First-principles data

Q: What does PBEsol give for Co<sub>6</sub>Mn<sub>5</sub>Ge (Immm)?
A: The atomic volume is 11 Å³ per atom.

Q: What does HSE06 give for TaTi3Cu6Ga2 (Cm) (remark: doubtful)?
A: The atomic volume is 14 Å³ per atom.

Task: estimate the PET-OMAD-S (machine-learned potential) result for Zn<sub>3</sub>CdMgTe<sub>5</sub> (Cm).
Answer: atomic volume 30 Å³ per atom

Task: estimate the SevenNet-l3i5 (machine-learned potential) result for Al<sub>6</sub>Cu (I4/mmm).
Answer: atomic volume 16 Å³ per atom

Q: What does PET-OMat-S (machine-learned potential) give for Fe<sub>2</sub>CdCaGe<sub>4</sub>O<sub>12</sub> (C2)?
A: The atomic volume is 13 Å³ per atom.

Q: What does r2SCAN give for SrPbScBiO6 (R3)?
A: The atomic volume is 14 Å³ per atom.

Q: What does HSE06 give for K<sub>2</sub>RbH<sub>2</sub>F (I4/mmm)?
A: The atomic volume is 23 Å³ per atom.

Q: What does r2SCAN give for CoLa<sub>2</sub>Ba (R-3m)?
A: The atomic volume is 38 Å³ per atom.